Calculated properties

When an O atom (neighbours In at 2.09 Å (which has 5 O), In at 2.15 Å (6 O), In at 2.18 Å (5 O), In at 2.31 Å (6 O); 2.48 Å from the defect) at an O vacancy (charge +2; the missing O was bonded to 4 In; nearest metals In at 2.1 Å, In at 2.3 Å, In at 2.5 Å, In at 2.6 Å and In at 3.3 Å) in amorphous In-Zn-O with In:Zn = 2:1 (broadening of 1 eV, energy axis shifted so the ZnO peak matches experiment) is calculated with r²SCAN with half a core hole (remark: such values missed their lab check; a learned potential made the glass), the oxygen K-edge XAS onset (0.25 Mb cross-section threshold) is 531.08 eV, the O K-edge XAS centroid (528–548 eV) is 538.22 eV, the energy position of peak 1 of 3 in the O K-edge X-ray absorption near-edge structure is 533.2 eV, the O K-edge absorption peak energy (2nd of 3 peaks) is 536.8 eV and the energy of the 3rd of 3 peaks in the O K-edge XAS spectrum is 539.8 eV. When the breaking of the Ge-O bond in a cluster model of GeO2, Ge(OH)3-OGe(OH)3, on reaction with F⁻ in the aqueous phase (1 extra explicit H2O, etchant concentration 1 mol/L, stepwise via adduct) is calculated with ωB97M-V/SMD//B3LYP-D4 (remark: this method missed its lab check; with so few waters the barrier may be far off), the gas-phase electronic energy component of the Gibbs free energy of activation at 25 °C is 65.5 kJ mol⁻¹, the implicit solvation term in ΔG‡ (25 °C) is -0.7 kJ mol⁻¹, the ΔZPE‡ at 25 °C is -4.7 kJ mol⁻¹, the ΔH‡_thermal (25 °C, excl. ZPE) is -1.0 kJ mol⁻¹ and the entropic contribution (−TΔS‡) to the Gibbs free energy of activation at 25 °C is 1.9 kJ mol⁻¹.